Calculated properties

Q: What does r2SCAN meta-GGA give for an In vacancy near the pseudomorphic In0.5Ga0.5As/InP(001) interface (0.8 Å into the InP from interface 1, at a site bonded to 2 As + 2 P, Fermi level at the VBM of In0.5Ga0.5As, against tetragonal In) (remark: one site in one model; a broken-symmetry spin state; not checked against measurements)?
A: The formation energy for a defect charge of -1 is 3.90 eV.

Q: What does r2SCAN+rVV10 on r2SCAN geometries give for interstitial Ti in Si-rich a-SiN:H (13 at.% H) (net charge +2, Fermi energy at midgap, cell average over ground-state sites) (remark: not checked against measurements; the glass is a bond-switching model)?
A: The heat of solution relative to bulk Ti is 1.40 eV and the E_sol vs. isolated Ti atom is -3.47 eV.

Task: estimate the rev-vdW-DF2//r2SCAN+rVV10 result for the etch step *NiBr + *Br → NiBr2(g) (the Ni is an adatom, and takes Br from the terrace) on Ni(111) with 4.8 Br per nm² on its terrace (0.83 nm² cell) (remark: not checked against measurements; another form of the site takes a further ligand with no barrier; the open-shell product is less sure).
Answer: overall activation barrier including product desorption (maximum energy increase from any state to a subsequent one) 3.11 eV

Q: What does r2SCAN+rVV10 give for polar orthorhombic (Pca2_1) HfO2, Sr on 3.12% of cation sites, compensating O vacancies on 1.56% of O sites, uncompensated O vacancies on 1.56% of O sites (σ = 0, single SQS configuration, Hf31SrO62)?
A: The average Bader charge of Sr is 1.59 e, the average Bader charge of Hf is 2.69 e and the average Bader charge of O is -1.37 e.

Q: What does r2SCAN meta-GGA give for the Ba_Hf-Cu_i associate in monoclinic HfO2 (lowest formation energy configuration for each q) (remark: not checked against measurements)?
A: The transition level (−3/−1) above Ev is 4.33 eV, the linear pressure coefficient of ε(-1/-3) − E_VBM is 31 meV/GPa and the linear pressure coefficient of E_CBM − ε(-1/-3) is -25 meV/GPa.

Task: estimate the optB88-vdW on rev-vdW-DF2 geometries result for an ordered monolayer of the carboxylic acid C7H6O2 (R-COOH → RCOO* + ½ H2, R = phenyl) on bare Ir(111) (remark: this kind of calculation missed its lab check).
Answer: surface density that minimises the energy per adsorbed molecule (3.93, 4.49 and 5.24 compared) 3.93 molecules/nm²

Task: estimate the RPBE//r2SCAN+rVV10 result for the reaction As2(g) → As2* (adsorption of a growth species) on clean GaSb(110) (1.58 nm² cell) (remark: not checked against measurements; includes a rearrangement of the surface).
Answer: reaction energy for adsorption (negative if exothermic) -0.62 eV

Task: estimate the r2SCAN molecular dynamics result for one impact of a neutral 25 eV Kr atom on bare Mo(110) surface (projectile launched perpendicular to the surface, aimed to miss top-layer molybdenum by 0.87 Å and molybdenum 2.1 Å deep by 0.84 Å, 0 K substrate, depths taken from the highest host atom, negative above it) (remark: one trajectory, not a mean).
Answer: shortest projectile–atom distance in the 51.2 fs snapshot 2.07 Å, shortest projectile–atom distance in the 77 fs snapshot 2.20 Å, shortest projectile–atom distance in the 104.4 fs snapshot 2.78 Å, shortest projectile–atom distance in the 130.3 fs snapshot 3.23 Å, shortest projectile–atom distance in the 179.2 fs snapshot 4.04 Å and shortest projectile–atom distance in the 203.5 fs snapshot 4.55 Å

Q: What does r2SCAN+rVV10//rev-vdW-DF2 give for cyclo[C(CH)CHCHCHCH]* ⟶ CHCHCHCHCCH* on HfN(100) with mixed Hf/N termination (remark: the same calculation in rev-vdW-DF2 missed its lab check)?
A: The activation energy (Ea) relative to the adsorbed reactant state is 1.51 eV.

Task: estimate the HSE06 hybrid DFT result for Hg_Ga in GaN (charge 0, spin 1/2, about Cs symmetry, nucleus: Ga with 4 N at 1.93 to 1.94 Å, 1.94 Å from the atom with the most spin, mean of 2 alike) (remark: the isotropic part lacks core polarization).
Answer: ⁶⁹Ga isotropic hyperfine coupling -88.0 MHz and Ga-69 dipolar hyperfine constant A_dip (A∥ = A_iso + 2A_dip) 0.89 MHz

Task: estimate the r2SCAN meta-GGA result for the V_S-V_S associate in zincblende ZnS (space group F-43m) (charge state 0) (remark: such values missed their lab check, which had only other elements).
Answer: Zn 2p initial-state CLS (binding-energy scale, perfect-crystal reference) of one atom at a distance of 0.9 Å from the defect centre 0.43 eV, S 2p initial-state CLS (binding-energy scale, perfect-crystal reference) of one atom at a distance of 2.6 Å from the defect centre 0.00 eV, S 2p initial-state CLS (binding-energy scale, perfect-crystal reference) of one atom at a distance of 2.7 Å from the defect centre -0.06 eV, Zn 2p initial-state CLS (binding-energy scale, perfect-crystal reference) of one atom at a distance of 2.9 Å from the defect centre 0.24 eV, initial-state Zn 2p core-level shift (CLS) in binding energy vs. pristine bulk, mean over 2 atoms 3.2 Å from the defect centre 0.14 eV and Zn 2p initial-state CLS (binding-energy scale, perfect-crystal reference) of one atom at a distance of 3.4 Å from the defect centre 0.36 eV

Q: What does r2SCAN+rVV10//rev-vdW-DF2 give for the step in which adsorbed Al(CH3)2Cl2 and adsorbed NiCl react to give adsorbed Al(CH3)Cl2 and adsorbed Ni(CH3)Cl on Al-terminated NiAl(100) (remark: this method puts whole depositions too far uphill)?
A: The reaction energy with each species adsorbed separately is -0.99 eV.

Task: estimate the ωB97X-D3(BJ) result for the transition state of the gas-phase protolysis Ru(acac)3 + HCl → Ru(acac)2Cl + Hacac (doublet path; Hacac: acetylacetone (enol), acac: acetylacetonate).
Answer: bond-forming H···O distance 1.04 Å and Mayer bond index for the forming H-O bond 0.70

Task: estimate the r2SCAN on HSE06 geometries result for the Ge_Al-O_N associate in AlN (charge +1, spin 1/2, about Cs symmetry, nucleus: Al with 1 O at 1.84 Å and 3 N at 1.86 to 1.89 Å, 3.3 Å from the atom with the most spin) (remark: this charge is never the stable one).
Answer: ²⁷Al nuclear quadrupole coupling constant (NQCC) 10.1 MHz and Voronoi atomic spin population ρ 0.001 electrons

Task: estimate the HSE06 hybrid DFT result for the Hf_Ga-O_i associate in β-Ga2O3 (space group C2/m) (charge 0, spin 1/2, on the Ga site with 6 O at a mean 2.00 Å, about C1 symmetry, nucleus: Ga with 4 O at 1.83 to 1.89 Å, 2.37 Å from the atom with the most spin) (remark: this charge is never the stable one; the isotropic part lacks core polarization).
Answer: gallium-69 hyperfine parameter along the principal axis of weakest coupling -40.8 MHz, ⁶⁹Ga A-tensor eigenvalue of intermediate magnitude -41.7 MHz and ⁶⁹Ga principal hyperfine coupling constant (largest in magnitude) -44.8 MHz

Task: estimate the r2SCAN meta-GGA result for an O atom (bonded to 3 In and 1 Zn; 3.44 Å from the defect) at an O vacancy (charge +2; the missing O was bonded to 3 In and 1 Zn; nearest metals In at 2.5 Å, In at 2.6 Å, Zn at 2.7 Å, In at 2.9 Å and In at 3.4 Å) in amorphous oxide with a metal composition of In:Ga:Zn = 3:1:1 (remark: such values missed their lab check; a learned potential made the glass).
Answer: C_Q (e²qQ/h) of ¹⁷O 2.02 MHz and electric field gradient asymmetry parameter 0.70

Task: estimate the HSE06 hybrid DFT result for the Cl_O-N_O associate in cuprite (Cu2O) (lowest formation energy configuration for each q) (remark: not checked against measurements).
Answer: formation energy change ΔE_form of the defect in charge state 0 for a -1.5% hydrostatic change in cell volume 156 meV, formation energy change ΔE_form of the defect in charge state 0 for a +1.5% hydrostatic change in cell volume -172 meV, change in defect formation energy at -2% biaxial strain in the (001) plane, most favorable orientation, charge state 0 44 meV, change in defect formation energy at +2% biaxial strain in the (001) plane, most favorable orientation, charge state 0 -124 meV, formation energy at -1% strain under [110] uniaxial stress relative to the unstrained crystal, charge state 0, energetically most favourable orientation 1 meV and formation energy at +1% strain under [110] uniaxial stress relative to the unstrained crystal, charge state 0, energetically most favourable orientation -29 meV

Q: What does rev-vdW-DF2 give for solid Cr(C14H16)(CO)3 (C14H16 has SMILES C=C(C)CC1=C(C)Cc2ccccc21) (molecular crystal, SG P21/c, 4 f.u./primitive cell)?
A: The d_avg(Cr–C) is 2.099 Å, the shortest O···H contact between neighbouring molecules is 2.32 Å, the shortest C···H contact between neighbouring molecules is 2.81 Å and the smallest intermolecular C–C separation is 3.42 Å.

Q: What does LAK with a full core hole on r2SCAN geometries give for an O atom (neighbours In at 2.05 Å (which has 6 O), In at 2.09 Å (5 O), In at 2.13 Å (6 O), In at 2.45 Å (6 O)) in amorphous In-Zn oxide (In:Zn = 2:1) (defect-free, quenched sample 3, 1 eV broadening, energy scale calibrated to ZnO's measured peak) (remark: not checked against measurements; a learned potential made the glass)?
A: The O K-edge absorption intensity at the top of peak 1 of 3 (as a cross section) is 0.98 Mb, the O K-edge XANES peak height (absolute cross section, 2nd of 3 peaks) is 0.72 Mb and the O K-edge XAS peak height (absolute cross section, 3rd of 3 peaks) is 0.86 Mb.

Task: estimate the HSE06 hybrid DFT result for interstitial oxygen near the interface between amorphous Al2O3 and the underlying amorphous InGaZn4O7 (site in a-InGaZn4O7 at 6.4 Å from interface no. 2, coordinated by 3 In in the 0 state and by 3 In in the -2 state) (remark: one site in one model; the glass itself may hold the carrier; includes a wider rearrangement of the stack; the defect moves or rebonds away from this site; not converged with the cell's size; its depth differs with its charge; this method missed its lab check).
Answer: (0/-2) charge transition level above the VBM of amorphous InGaZn4O7 1.89 eV, (0/-2) charge transition level below the CBM of amorphous InGaZn4O7 0.58 eV, (0/-2) charge transition level above the VBM of amorphous Al2O3 2.06 eV and (0/-2) charge transition level below the CBM of amorphous Al2O3 3.38 eV

Task: estimate the optB88-vdW//rev-vdW-DF2 result for the reaction (CH3)2NNH2* → CH3N(CH2)NH2* + H* on Ru(0001) precovered with 2.5 acac per nm² (1.59 nm² cell, acac: acetylacetonate) (remark: the same calculation in rev-vdW-DF2 missed its lab check on clean surfaces' barriers).
Answer: activation energy (Ea) relative to the adsorbed reactant state 0.56 eV

Q: What does r2SCAN meta-GGA give for an O atom (bonded to 1 In, 2 Ga and 1 Zn; to 1 In and 2 Ga without the defect; 3.36 Å from the defect) at an O vacancy (charge +2; the missing O was bonded to 3 Ga; nearest metals Ga at 1.9 Å, Ga at 2.1 Å, Ga at 2.4 Å, Ga at 3.3 Å and Ga at 3.3 Å) in amorphous oxide with a metal composition of In:Ga:Zn = 1:3:2 (remark: such values missed their lab check; a learned potential made the glass; includes a lasting rearrangement of the glass)?
A: The C_Q (e²qQ/h) of ¹⁷O is 2.21 MHz and the electric field gradient asymmetry parameter is 0.74.

Task: estimate the harmonic transition-state theory on RPBE//rev-vdW-DF2 result for the reaction SiI2OC(CH3)(CHC(CH3)(O))* → acac* + SiI2* on Sc/Si-terminated ScSi(010) (axes c < a < b) (acac: acetylacetonate) (remark: only an estimate, as no saddle converged; a reactant or product has no intact minimum; further bonds break past the saddle).
Answer: log10 kf(200 °C) in s⁻¹ 9.8, log10 kf(300 °C) in s⁻¹ 10.3 and log10 kf(400 °C) in s⁻¹ 10.6

Task: estimate the LAK on r2SCAN geometries result for a Zn atom (bonded to 5 O; 3.45 Å from the defect) at an O vacancy holding one H (charge +1; as H on metal; the missing O was bonded to 1 Ga and 3 Zn; nearest metals Ga at 1.7 Å, Zn at 2.0 Å, Zn at 2.3 Å, Zn at 2.4 Å and Zn at 3.4 Å) in amorphous Ga-Zn oxide (Ga:Zn = 1:5) (remark: such values missed their lab check; a learned potential made the glass).
Answer: electric quadrupole interaction constant C_Q(⁶⁷Zn) -11.6 MHz